Simulation summary

At the mBEEF level, V2MoCr (F-43m) shows an average DOS within approximately ±0.2 eV of the Fermi level of 0.867 states/eV per atom and an average Fermi velocity of 4.959 10⁵ m/s.